First-principles data

Cl_O in low-density a-InGaZnO4 (4.75 g/cm³) (charge -1, as a chloride ion, with two electrons trapped near it, with Cl bonded to Zn at 2.31 Å, In at 2.76 Å) was studied in DFT-r2SCAN (remark: a learned potential made the glass; the ion has left its site, so it's more like an interstitial near a neutral vacancy), where its maximum harmonic wavenumber ν̃_max of the defect atoms, host held fixed equals 234 cm^-1 and its Bader charge on that Cl atom equals -0.68 e.